Simulation summary

BaAu2Br8 (space group I422, #97) was studied in r2SCAN+rVV10, where its hole mass (in the ab plane) equals 4.0 m_e and its hole mass (along c) equals 2.2 m_e.
Within DFT (r2SCAN), Sr4Ta3O10 (space group I4/mmm) is found to have a states at the Fermi level of 0.23 per eV per atom.